Computed values

compound	space group	system	functional	mean density of states in a window of roughly ±0.2 eV centred on EF [states/eV per atom]
Ga5N3As2	R3m, #160	on the lattice of Ga5N3P2	MVS	0.049